DFT results

crystal  symmetry  functional  modulus of rigidity [GPa]  E-modulus [GPa]
Hf2TlN  P63/mmc  r²SCAN  81  206
MgRh6Si3Sb  P-6m2  r²SCAN  68  184
ScHf15Ti16Al16  P-3m1  r²SCAN  76  186
BaNiTeO6  P312  r²SCAN+U  48  124
Ti3Zn2O  P4132  r²SCAN  101  248
Nb3Tc2  I4/mmm  r²SCAN  106  277
Na8Al6Si6O25  R3  r²SCAN  29  71
MnPt4Cu3  R-3m  r²SCAN  78  207
InGaSnO5  Pnma  r²SCAN  55  148
Gd2HfB4  C2/m  r²SCAN  47  123
HfTaAlC  P-6m2  r²SCAN  125  304
stannite-type Cu2HgSnSe4  -  r²SCAN+rVV10  21  56
CsTl4Bi2  Pnnm  r²SCAN+rVV10  6  16
Li6TlSn  R-3m  r²SCAN+rVV10  18  45
CuGa5Se8  P-42m  r²SCAN  27  68
Mg2CdSeS2  Cmc21  r²SCAN+rVV10  18  48
Be2SnGeAs4  I-4  r²SCAN  51  125
delta-gallium monoselenide  -  r²SCAN+rVV10  20  49
Pd6SnBi2  I4mm  r²SCAN  30  82
Ti15VSi16  Cm  r²SCAN  106  260
CsSnSe3  P-1  r²SCAN+rVV10  10  26
BiScS2  C2/c  r²SCAN+rVV10  20  55
KNd2NbO6  C2/m  r²SCAN  53  136
Ag2ZrTeO6  R-3  r²SCAN  74  195